DFT results

formula	symmetry	method	result
Nb3GaC	Cmcm	r²SCAN with the coupling to phonons	electronic heat capacity coefficient calculated with r2SCAN, after any correction for spin-orbit interaction 8.18 mJ/(mol K²)
ZrTi2Ga4	I4/mmm	r²SCAN with the coupling to phonons	electronic heat capacity coefficient calculated with r2SCAN, after any correction for spin-orbit interaction 14.30 mJ/(mol K²)
LuHfN2	R-3m	Eliashberg theory (on r²SCAN's linear response, with PBEsol's spin-orbit correction)	electronic heat capacity coefficient calculated with r2SCAN, after any correction for spin-orbit interaction 2.84 mJ/(mol K²); anisotropic Eliashberg Tc (r2SCAN, with any spin-orbit correction) 1.4 K; λep 0.457; r2SCAN-based isotropic Migdal–Eliashberg critical temperature corrected for spin-orbit interaction where applicable 1.4 K; clean-limit λL (r2SCAN, SOC-corrected where applicable) 36 nm; intrinsic coherence length ξ0 (r²SCAN, SOC-corrected where applicable) 704 nm
LaNi2Al5	Immm	r²SCAN with the coupling to phonons	electronic heat capacity coefficient calculated with r2SCAN, after any correction for spin-orbit interaction 7.26 mJ/(mol K²)
MnP-type RhAs	-	r²SCAN with the coupling to phonons	electronic heat capacity coefficient calculated with r2SCAN, after any correction for spin-orbit interaction 2.83 mJ/(mol K²)
Y4AlSe3	Pm-3m	r²SCAN with the coupling to phonons	electronic heat capacity coefficient calculated with r2SCAN, after any correction for spin-orbit interaction 5.84 mJ/(mol K²)
MgPt8	I4/mmm	Eliashberg theory (on r²SCAN's linear response, with PBEsol's spin-orbit correction)	electronic heat capacity coefficient calculated with r2SCAN, after any correction for spin-orbit interaction 33.12 mJ/(mol K²); anisotropic Eliashberg Tc (r2SCAN, with any spin-orbit correction) 0.5 K; λep 0.44; Tc (isotropic Migdal–Eliashberg) 0.5 K; clean-limit λL (r2SCAN, SOC-corrected where applicable) 49 nm; intrinsic coherence length ξ0 (r²SCAN, SOC-corrected where applicable) 755 nm
Y2HfN3	Immm	Eliashberg theory (on r²SCAN's linear response, with PBEsol's spin-orbit correction)	electronic heat capacity coefficient calculated with r2SCAN, after any correction for spin-orbit interaction 3.47 mJ/(mol K²); anisotropic Eliashberg Tc (r2SCAN, with any spin-orbit correction) 0.7 K; λep 0.40; Tc (isotropic Migdal–Eliashberg) 0.6 K; clean-limit λL (r2SCAN, SOC-corrected where applicable) 44 nm; intrinsic coherence length ξ0 (r²SCAN, SOC-corrected where applicable) 1483 nm
IrSi2	Fm-3m	Eliashberg theory (on r²SCAN's linear response, with PBEsol's spin-orbit correction)	electronic heat capacity coefficient calculated with r2SCAN, after any correction for spin-orbit interaction 3.53 mJ/(mol K²); anisotropic Eliashberg Tc (r2SCAN, with any spin-orbit correction) 3.1 K; λep 0.68; Tc (isotropic Migdal–Eliashberg) 3.2 K; relative spread of the superconducting gap over the Fermi surface (r2SCAN, with any SOC correction) 23 %; clean-limit λL (r2SCAN, SOC-corrected where applicable) 41 nm
Ti4SiN2	Cmcm	r²SCAN with the coupling to phonons	electronic heat capacity coefficient calculated with r2SCAN, after any correction for spin-orbit interaction 11.50 mJ/(mol K²)
Y2MgPd2	P4/mbm	r²SCAN with the coupling to phonons	electronic heat capacity coefficient calculated with r2SCAN, after any correction for spin-orbit interaction 11.18 mJ/(mol K²)